DFT results

| Compound | Space group | Case | Functional | Remark | Result |
|---|---|---|---|---|---|
| monoclinic Ag5 Ba2 La1 S1 Se5 | Cm, no. 8 | -0.5% biaxial strain in the (010) plane | DFT (r2SCAN) | - | maximum distance from Ba to its first-shell neighbors 3.364 Å; strain component in the direction normal to (010) 0.402 % |
| AuMnS2 | R-3m | - | DFT (r2SCAN) | doubtful: it relaxed to a cell whose proportions differ from the given one's by over 8% | density of electronic states g(E) within roughly 0.2 eV on either side of the Fermi level 0.353 states/eV per atom; Fermi velocity averaged over the Fermi surface 3.117 10⁵ m/s; spin polarisation in the vicinity of the Fermi level 100 %; G_Hill 13.76 GPa; isotropic Young's modulus in the Voigt–Reuss–Hill (VRH) scheme 38.80 GPa; single-crystal elastic constant C11 76.63 GPa |